Computed values

The reaction P-O + HBr → P-Br + H-O of one molecule with one P-O bond in phosphosilicate glass (P/Si molar ratio 0.125, simulated as Si32P4O74) (before gas exposure, at one 1.6 Å bond chosen for a low TS, where the attacked P is 4-fold coordinated by O and the leaving O is 2-fold coordinated by P with a bond angle of 133°) was studied in r2SCAN+rVV10 (remark: the glass is a bond-switching model), where its Bader charge of the attacked P equals 3.76 e and its Bader charge of the leaving O equals -1.57 e.